DFT results

Crystal & Symmetry & System & Method & Remark & IP [eV] \\
\hline
magnesium acetylide(100) slab & #136 & 15.7 Å thick film & r²SCAN & - & 6.4 \\
RbCrSe2 & R3m & (11-20) surface, 7.6 Å film & r²SCAN & - & 3.5 \\
Ba$_2$MgF$_6$(10$\bar{1}$0) slab & #164 & 5.0 Å thick film & r²SCAN & - & 5.7 \\
Ga$_3$Al$_2$N$_2$Sb$_3$(010) slab & #8 & 3.8 Å thick film & GGA-PBEsol & - & 5.2 \\
Fr$_2$MgF$_4$(100) slab & #139 & 4.2 Å thick film & GGA-PBEsol & - & 6.2 \\
SbAlTe$_3$(010) slab & #11 & 6.1 Å thick film & SCAN & - & 5.5 \\
Sc$_2$Ag$_2$SnS$_6$(010) slab & #12 & 5.6 Å thick film & r2SCAN+rVV10 & - & 5.0 \\
AgPbI$_3$ & #36 & free-standing 2D crystal, number of layers: 2 & r2SCAN+D3(BJ) & - & 6.4 \\
AgInSeTe & Cc & (010) surface, 8.8 Å film & r²SCAN & - & 5.6 \\
Cd$_4$ZnSTe$_4$(11$\bar{2}$0) slab & #160 & 6.6 Å thick film & vdW-DF2 & - & 5.6 \\
scandium niobate(010) slab & #15 & 5.2 Å thick film & HSE & doubtful: the cells may differ in a second way, such as a distortion that only some of them made, so their differences needn't come from the stated change & 7.5 \\
CsRbTe3 & Cmc21 & (110) surface, 13.7 Å film & DFT-LDA & - & 4.1 \\
Cs3Cl2Br & P-3m1 & (11-20) surface, 9.9 Å film & GGA-PBEsol & - & 5.3 \\
SbSeCl & - & S substituting for Se in a sheet, 1 in 10 & HSE & - & 6.4 \\
Zn2SiF8 & C2/m & (100) surface, 8.7 Å film & mBEEF & - & 8.9 \\
Tl$_2$TiCl$_2$Br$_4$(001) slab & #12 & 11.7 Å thick film & vdW-DF2 & - & 6.9 \\
In3GaAsSb3 & R3m & (11-20) surface, 11.2 Å film & HSE & - & 4.9 \\
Be$_2$ZnSe$_3$(010) slab & #9 & 5.6 Å thick film & optB86b-vdW & - & 6.0 \\
In$_4$Ga$_2$Te$_3$Se$_3$ & #8 & free-standing 2D crystal, number of layers: 2 & r2SCAN+D3(BJ) & doubtful & 5.2 \\
ordered Mg$_{0.5}$Zn$_{0.5}$Te & - & thin (110)-oriented layer, ~11 Å thick & DFT-LDA & - & 5.7 \\
CsHgBrI2 & P21/m & (010) surface, 13.4 Å film & GGA-PBEsol & - & 6.0 \\
LiFeCl$_4$(100) slab & #82 & 8.4 Å thick film & GGA-PBEsol & - & 7.5 \\
FrAlPo$_2$(100) slab & #15 & 11.2 Å thick film & HLE16 & - & 5.0 \\
Cd$_2$Zn$_2$S$_3$Se(11$\bar{2}$0) slab & #160 & 6.0 Å thick film & HISS & - & 6.8 \\
Rb2MnHgCl6 & Fm-3m & (100) surface, 10.8 Å film & HISS & not the ground state & 7.1 \\
K2LiScCl6 & I4/m & (100) surface, 10.3 Å film & r²SCAN & - & 7.2 \\
antiperovskite Sr$_3$GeO(100) slab & #62 & 10.6 Å thick film & r2SCAN+D3(BJ)-ATM & - & 1.9 \\
AgTlO$_2$(11$\bar{2}$0) slab & #166 & 3.4 Å thick film & DFT-LDA & - & 5.9 \\
Mg$_2$CdSe$_3$(010) slab & #9 & 6.3 Å thick film & N12-SX & - & 6.4 \\
ScSe$_2$ & - & Sc-site Zr (ZrSc) in a sheet, 1 of 12 replaced & SOGGA & - & 5.4 \\
RbNaS & P4/nmm & (100) surface, 11.6 Å film & sX-LDA & - & 4.2 \\
KScO$_2$(11$\bar{2}$0) slab & #194 & 8.0 Å thick film & HSE & - & 4.1 \\